DFT results

## ordered K0.75Li1.25S (P-43m)
vdW-DF2 results
remark: doubtful: the cell and its end members may not have kept one structure
energy of mixing from Li2S and K2S in the Fm-3m structure: 210.8 meV/atom

## KLiS (F-43m)
vdW-DF2 results
remark: doubtful: the cell and its end members may not have kept one structure
energy of mixing from Li2S and K2S in the Fm-3m structure: 231.6 meV/atom